Calculated properties

Compound & Space group & System & Method & Atomic volume [A^3/atom] \\
\hline
Sc$_2$ZrPdPt$_2$ & C2/c & +2% biaxial strain in the (001) plane & r²SCAN & 19.2 \\